Computed values

Calculations on WCoP2 (P63/mmc) with r2SCAN meta-GGA yield a vibrational free energy (50 K) of 49 meV/atom, a vibrational free energy (100 K) of 47 meV/atom, a vibrational free energy (200 K) of 36 meV/atom, a vibrational free energy (298 K) of 16 meV/atom, a vibrational free energy (600 K) of -85 meV/atom and a vibrational free energy (1000 K) of -277 meV/atom.
With r2SCAN+rVV10, we obtain for diyttrium carbide electride (R-3m) a vibrational free energy (50 K) of 43 meV/atom, a vibrational free energy (100 K) of 41 meV/atom, a vibrational free energy (200 K) of 26 meV/atom, a vibrational free energy (298 K) of 2 meV/atom, a vibrational free energy (600 K) of -111 meV/atom and a vibrational free energy (1000 K) of -320 meV/atom.
Calculations on LaYGa2O6 (Pmc21) with r2SCAN meta-GGA yield a vibrational free energy (50 K) of 61 meV/atom, a vibrational free energy (100 K) of 60 meV/atom, a vibrational free energy (200 K) of 50 meV/atom, a vibrational free energy (298 K) of 34 meV/atom, a vibrational free energy (600 K) of -55 meV/atom and a vibrational free energy (1000 K) of -230 meV/atom.
Calculations on AlSbO3 (R-3) with r2SCAN+rVV10 yield a vibrational free energy (50 K) of 77 meV/atom, a vibrational free energy (100 K) of 76 meV/atom, a vibrational free energy (200 K) of 69 meV/atom, a vibrational free energy (298 K) of 55 meV/atom, a vibrational free energy (600 K) of -20 meV/atom and a vibrational free energy (1000 K) of -174 meV/atom.
Calculations on C4H6MnN6O3 (P2_1/c) with r2SCAN+rVV10 yield a vibrational free energy (50 K) of 169 meV/atom, a vibrational free energy (100 K) of 167 meV/atom, a vibrational free energy (200 K) of 158 meV/atom, a vibrational free energy (298 K) of 144 meV/atom, a vibrational free energy (600 K) of 73 meV/atom and a vibrational free energy (1000 K) of -65 meV/atom.
Calculations on TiCr2O4 (I4_1/amd) with r2SCAN+U yield a vibrational free energy (50 K) of 67 meV/atom, a vibrational free energy (100 K) of 65 meV/atom, a vibrational free energy (200 K) of 55 meV/atom, a vibrational free energy (298 K) of 38 meV/atom, a vibrational free energy (600 K) of -50 meV/atom and a vibrational free energy (1000 K) of -222 meV/atom.
Calculations on Au3Rb3Sb2 (R-3m) with r2SCAN+rVV10 yield a vibrational free energy (50 K) of 11 meV/atom, a vibrational free energy (100 K) of -1 meV/atom, a vibrational free energy (200 K) of -40 meV/atom, a vibrational free energy (298 K) of -91 meV/atom, a vibrational free energy (600 K) of -293 meV/atom and a vibrational free energy (1000 K) of -620 meV/atom.
With r2SCAN meta-GGA, we obtain for AgNaCs2F6 (Fm-3m) a vibrational free energy (50 K) of 35 meV/atom, a vibrational free energy (100 K) of 31 meV/atom, a vibrational free energy (200 K) of 12 meV/atom, a vibrational free energy (298 K) of -17 meV/atom, a vibrational free energy (600 K) of -148 meV/atom and a vibrational free energy (1000 K) of -381 meV/atom.
With r2SCAN meta-GGA, we obtain for InPd2Y2 (P4/mbm) a vibrational free energy (50 K) of 19 meV/atom, a vibrational free energy (100 K) of 12 meV/atom, a vibrational free energy (200 K) of -15 meV/atom, a vibrational free energy (298 K) of -55 meV/atom, a vibrational free energy (600 K) of -220 meV/atom and a vibrational free energy (1000 K) of -499 meV/atom.
With r2SCAN meta-GGA, we obtain for Al4ZnO7 (C2/c) a vibrational free energy (50 K) of 86 meV/atom, a vibrational free energy (100 K) of 86 meV/atom, a vibrational free energy (200 K) of 79 meV/atom, a vibrational free energy (298 K) of 67 meV/atom, a vibrational free energy (600 K) of -1 meV/atom and a vibrational free energy (1000 K) of -145 meV/atom.
With r2SCAN meta-GGA, we obtain for Au15Pd (P-6m2) a vibrational free energy (50 K) of 14 meV/atom, a vibrational free energy (100 K) of 5 meV/atom, a vibrational free energy (200 K) of -29 meV/atom, a vibrational free energy (298 K) of -74 meV/atom, a vibrational free energy (600 K) of -258 meV/atom and a vibrational free energy (1000 K) of -563 meV/atom.
Calculations on IrO5P (C2/c) with r2SCAN meta-GGA yield a vibrational free energy (50 K) of 90 meV/atom, a vibrational free energy (100 K) of 88 meV/atom, a vibrational free energy (200 K) of 81 meV/atom, a vibrational free energy (298 K) of 69 meV/atom, a vibrational free energy (600 K) of -2 meV/atom and a vibrational free energy (1000 K) of -148 meV/atom.
Calculations on hexagonal vanadium diboride with r2SCAN meta-GGA yield a vibrational free energy (50 K) of 101 meV/atom, a vibrational free energy (100 K) of 101 meV/atom, a vibrational free energy (200 K) of 97 meV/atom, a vibrational free energy (298 K) of 90 meV/atom, a vibrational free energy (600 K) of 36 meV/atom and a vibrational free energy (1000 K) of -85 meV/atom.
Calculations on OsSr3LiO6 (R-3c) with r2SCAN meta-GGA yield a vibrational free energy (50 K) of 55 meV/atom, a vibrational free energy (100 K) of 53 meV/atom, a vibrational free energy (200 K) of 41 meV/atom, a vibrational free energy (298 K) of 21 meV/atom, a vibrational free energy (600 K) of -78 meV/atom and a vibrational free energy (1000 K) of -266 meV/atom.
Calculations on Al2Cu2SeS3 (C2) with r2SCAN meta-GGA yield a vibrational free energy (50 K) of 43 meV/atom, a vibrational free energy (100 K) of 40 meV/atom, a vibrational free energy (200 K) of 25 meV/atom, a vibrational free energy (298 K) of 0.0 meV/atom, a vibrational free energy (600 K) of -116 meV/atom and a vibrational free energy (1000 K) of -328 meV/atom.
With r2SCAN meta-GGA, we obtain for Al9Mn3Si (P6_3/mmc) a vibrational free energy (50 K) of 48 meV/atom, a vibrational free energy (100 K) of 47 meV/atom, a vibrational free energy (200 K) of 37 meV/atom, a vibrational free energy (298 K) of 19 meV/atom, a vibrational free energy (600 K) of -79 meV/atom and a vibrational free energy (1000 K) of -266 meV/atom.